- CsRbVSe3 [C2/m]: HSE06 calculated Eg 2.25 eV
- La5InS4 [I4/m]: HSE06 calculated Eg 0.00 eV
- GdSiO3(OH) [P21/c]: HSE06 calculated Eg 6.44 eV
- Rb2LiGaAs2 [Ibam]: HSE06 calculated Eg 1.79 eV
- KYbBi [P4/nmm]: HSE06 calculated Eg 1.24 eV
- Sc4AuAlC2 [P-6m2]: r2SCAN calculated Eg 0.00 eV
- kononovite (NaMg(SO4)F): HSE06 calculated Eg 7.88 eV
- CaPt2Au10 [Fmmm]: r2SCAN calculated Eg 0.00 eV
- ZnHfTeO6 [P-31c]: HSE06 calculated Eg 4.12 eV
- hexagonal CuFeO2: HSE06 calculated Eg 1.83 eV [measured: CuFeO2 (delafossite, R-3m): band gap = 1.5 eV]
- C7H2Br2FN [P21/c]: HSE06 calculated Eg 4.16 eV
- Sr2MgPd3Sb4 [P-4m2]: HSE06 calculated Eg 0.00 eV
- Na3ScPu2S6 [C2/m]: HSE06 calculated Eg 2.45 eV
- Bi2Te2O7 [C2/m]: HSE06 calculated Eg 3.64 eV
- Ba6Te3SeS2 [C2/m]: HSE06 calculated Eg 2.35 eV
- PbZnO2 [Pmn21]: HSE06 calculated Eg 3.50 eV